First-principles data

## amorphous gallium-zinc oxide (1:1 Ga:Zn), O atom (bonded to 1 Ga and 2 Zn; 3.97 Å from the defect) at interstitial H (charge +1; as a hydroxyl; nearest metals Zn at 2.4 Å, Zn at 2.5 Å, Zn at 2.5 Å, Ga at 3.0 Å and Zn at 3.0 Å)
r2SCAN meta-GGA results
remark: such values missed their lab check; a learned potential made the glass
C_Q(¹⁷O): 4.68 MHz
EFG asymmetry parameter η: 0.74

## the reaction Ru(acac)2(CO)2* → Ru(CH3C(O)CHC(CH2)O)(acac)(CO)2* + H* on Ru(0001) precovered with 15.7 Zn per nm², 1.59 nm² cell, acac: acetylacetonate
harmonic transition-state theory on RPBE//rev-vdW-DF2 results
remark: may be too fast, as any rise to the separated fragments isn't counted; the reactant is unbound in this method, so this means little
log10(k$_{1}$/s⁻¹), forward step, T = 200 °C: -16.6
log10(k$_{1}$/s⁻¹), forward step, T = 300 °C: -11.6
log10(k$_{1}$/s⁻¹), forward step, T = 400 °C: -8.1

## V at the Σ3 (111)[1-10] symmetric tilt grain boundary in bcc Mo, most stable site, one solute atom per 0.69 nm²
r2SCAN meta-GGA results
minimum V-Mo distance from the solute: 2.39 Å
Bader charge of the V solute: 0.53 e
local magnetic moment of the V solute from Hirshfeld analysis: 0.00 μB
V$_{Vor}$(V solute): 14.7 Å3

## near-interfacial C_i defect in the Al$_{2}$O$_{3}$-on-4H-SiC(0001) structure, 1.1 Å deep in a-Al$_{2}$O$_{3}$ on Si-face 4H-SiC (0001), interface 1, bonded to 1 Al and 2 O in charge state +2, to 3 Al and 1 O in charge state -2
HSE06 hybrid DFT results
remark: one site in one model; includes a wider rearrangement of the stack; this method missed its lab check
ε(+2/+1) − E$_{VBM}$, 4H-SiC: 1.34 eV
thermodynamic charge-transition level ε(+2/+1) below the conduction-band minimum of 4H-SiC: 1.79 eV
(+2/+1) charge transition level above the VBM of amorphous Al$_{2}$O$_{3}$: 3.05 eV
E$_{CBM}$(a-Al$_{2}$O$_{3}$) − ε(+2/+1): 2.38 eV
ε(+1/0) − E$_{VBM}$, 4H-SiC: 1.58 eV
thermodynamic charge-transition level ε(+1/0) below the conduction-band minimum of 4H-SiC: 1.56 eV